{"compound": "Mo2O8PaSr", "space_group": "I-4", "method": "r2SCAN+U", "mean net atomic charge of Sr from Bader analysis [e]": 1.64, "mean net atomic charge of Pa from Bader analysis [e]": 3.01, "mean net atomic charge of Mo from Bader analysis [e]": 2.45, "mean net atomic charge of O from Bader analysis [e]": -1.19}
{"compound": "K2SrCdSb2", "space_group": "Pmc21", "method": "r2SCAN with spin–orbit coupling", "valence-band spin splitting [meV]": 9, "coefficient α of the SOC-induced valence-band spin splitting [eV Å]": 0.44, "conduction-band spin splitting [meV]": 1, "conduction-band spin-splitting coefficient α [eV Å]": 0.18}
{"compound": "Ag2Ca7Pd2", "space_group": "Imm2", "method": "r2SCAN meta-GGA", "average volume per atom [Å^3/atom]": 28.6}
{"compound": "Ti2NbRu3", "space_group": "P4/mmm", "method": "r2SCAN meta-GGA", "ρλ along the worst axis [×10⁻¹⁶ Ω m²]": 29.4}
{"compound": "AgCl5Zr", "space_group": "C2/c", "method": "r2SCAN+rVV10", "E_hull [meV/atom]": 72, "E_coh [eV atom⁻¹]": 3.91, "volumetric mass density [g/cm³]": 3.53}
{"compound": "CaCs2H4", "space_group": "I4/mmm", "method": "r2SCAN meta-GGA", "electric field gradient (EFG) Vzz at cesium nuclei [×10²¹ V/m²]": -0.194, "quadrupole asymmetry parameter for cesium": 0.00, "Cs quadrupolar coupling magnitude [MHz]": 0.016, "maximum cesium nuclear quadrupole resonance (NQR) frequency [MHz]": 0.003, "electric field gradient (EFG) Vzz at calcium nuclei [×10²¹ V/m²]": -0.94, "quadrupole asymmetry parameter for calcium": 0.00}
{"compound": "CaO5V2", "space_group": "Cmcm", "method": "r2SCAN+U", "conduction-band effective mass [mₑ]": 9.00}
{"compound": "In2Se5Sn", "space_group": "P1", "method": "r2SCAN+rVV10", "conduction-band effective mass [mₑ]": 0.21}